[ωB97M-V/SMD//B3LYP-D4] aqueous-phase reaction between CH3C(O)OOH and SiF(OH)2(GeH3) forming CH3COOH and SiF(OH)2(OGeH3), undissociated molecules at 1 mol/L in pure water, no explicit solvent (remark: checked against only a few measurements): ΔG at 25 °C = -474.7 kJ/mol, electronic energy of reaction = -481.3 kJ/mol
[PBE0-D3(BJ)/SMD//B3LYP-D4] reaction producing AlCl2(OOH)(H2O) plus Al(OH)3(H2O) from Al(OH)2(OAlCl2(H2O))(H2O) and H2O2 in aqueous medium, undissociated molecules at 1 mol/L in pure water, no explicit solvent (remark: checked against only a few measurements): ΔG at 25 °C = 65.0 kJ/mol
[r²SCAN-D4/SMD//B3LYP-D4] aqueous-phase reaction between H2O and Cd(OH)(TeH)(H2O)2 forming Cd(OH)2(H2O)2 and TeH2, undissociated molecules at 1 mol/L in pure water, no explicit solvent (remark: checked against only a few measurements): ΔG at 25 °C = 99.2 kJ/mol
[r²SCAN-D4/SMD//B3LYP-D4] aqueous-phase reaction between H2O2 and Si(OH)2(NHSiH3)(CH2SiH3) forming SiH3(NH2) and Si(OH)2(OOH)(CH2SiH3), undissociated molecules at 1 mol/L in pure water, no explicit solvent (remark: checked against only a few measurements): ΔG at 25 °C = -20.6 kJ/mol